A calcium dopant on a gallium site (Ca(Ga)) in Ga₂S₂Te in I4₁md (x_Ca = 4.17%) was studied in GGA-PBEsol, where its total spin magnetic moment of the cell equals 1 Bohr magnetons and its largest atomic spin magnetic moment equals 0.269 Bohr magnetons.